First-principles data

With r²SCAN, we obtain for γ-MoC (space group P-6m2) (remark: without LO-TO splitting) a highest-frequency Γ mode without LO–TO splitting of 602 cm-1.
With B3LYP+D3(BJ), we obtain for Y6GaAlN8 (space group C2/m, No. 12) a calculated energy gap of 1.98 eV.
With r²SCAN, we obtain for HfTi3O8 (space group P2, No. 3) (+1% (001) biaxial strain) a mean atomic volume of 10.8 Å^3/atom.
With PBEsol, we obtain for MnCo3Ni (space group R3m) (at 6 GPa) a mean atomic volume of 10.0 Å^3/atom.